| Formula | Space group | Functional | Spacing between the uppermost valence band and the next one of like spin [eV] |
|---|---|---|---|
| CuV(PO4)2 | P21/m | r²SCAN | 0.00 |
| PdGaRhO$_{6}$ | P4$_{2}$nm, no. 102 | r²SCAN | 0.00 |
| NiV2O6 | C2/m | r²SCAN+U | 0.28 |
| KAgFeCl5 | C2/c | r²SCAN+U+rVV10 | 0.02 |